Formula & Space group & Theory & Remark & Result \\
\hline
triclinic PtGe3S4Se2Te2 & #1 & r2SCAN+D3(BJ) & doubtful & hole mass (harmonic mean over directions) 0.605 m_e \\
rhombohedral MgBeZn2S4 & #160 & LMBJ & - & hole mass (harmonic mean over directions) 0.745 m_e \\
tetragonal Cs2SnCl3Br & #107 & DFT-LDA & - & hole mass (harmonic mean over directions) 0.147 m_e \\
cubic Ba2GaNbO6 & #225 & mBEEF & doubtful & hole mass (harmonic mean over directions) 1.391 m_e \\
monoclinic CsBeCl3 & #12 & r2SCAN+D4 & doubtful & hole mass (harmonic mean over directions) 4.468 m_e \\
tetragonal ZrSi4C5 & #82 & GFN1-xTB (tight binding) & doubtful & hole mass (harmonic mean over directions) 4.486 m_e \\
Hg2MnZnS2Se2 & P1 & DFT (PBEsol) & - & hole mass (harmonic mean over directions) 0.249 m_e; shear modulus (Hill average) 17.10 GPa; Young's modulus (Hill average) 46.65 GPa; largest spin moment on one atom 4.049 μB; Poisson's ratio (Hill average) 0.364; longitudinal speed of sound in a polycrystal 3.513 km/s \\
BiSbTe2Cl2 & Pm & optB88-vdW & - & hole mass (harmonic mean over directions) 0.652 m_e; shear modulus (Hill average) 14.17 GPa; Young's modulus (Hill average) 35.89 GPa; Poisson's ratio (Hill average) 0.267 \\
Li2CdGeS2Te2 & Fmm2 & DFT (PBEsol) & doubtful & hole mass (harmonic mean over directions) 0.606 m_e \\
triclinic Mg2Zn3CdSe4Te2 & #1 & DFT (r2SCAN) & doubtful & hole mass (harmonic mean over directions) 0.339 m_e \\
rhombohedral NiGeO3 & #161 & DFT-LDA & not the ground state; doubtful & hole mass (harmonic mean over directions) 2.550 m_e \\
monoclinic ZnGePSb & #9 & mTASK & - & hole mass (harmonic mean over directions) 0.154 m_e \\